Calculated properties

DFT-HSE06 gives H interstitial near the a-SiO2/β-Ga2O3(-201) interface (depth of 1.5 Å in amorphous SiO2 from interface 2, 1 O neighbor(s) in charge state +1, 1 Ga neighbor(s) in charge state -1) (remark: one site in one model; one charge is only metastable; the H stays a proton, with its electrons on the stack's own atoms; this method missed its lab check; includes rebonding) a vertical level above valence band of β-Ga2O3 (charge 0 to +1) of 2.52 eV, an E_rel (q: 0 → +1, after the vertical transition) of 2.05 eV and a ΔQ between the relaxed geometries of charge states +1 and 0 of 9.0 amu^½ Å.